Q: What does PBEsol+D3 give for In3GaS4 (P3m1)?
A: The theoretical widest gap near the Fermi level is 0.715 eV and the theoretical gap between filled and empty levels is 0.715 eV.

Task: estimate the DFT-PBE result for Ti_Zr in WC-type ZrTe (x_Ti = 25%).
Answer: density of states within about 0.4 eV of the Fermi level 0.390 states/eV per atom

Q: What does rev-vdW-DF2 give for cubic RuCoAl2 (#225)?
A: The density of states within about 0.4 eV of the Fermi level is 0.635 states/eV per atom.

Q: What does DFT-PBEsol give for tetragonal Sc2AlGaN4 (#123)?
A: The theoretical gap between filled and empty levels is 0.156 eV.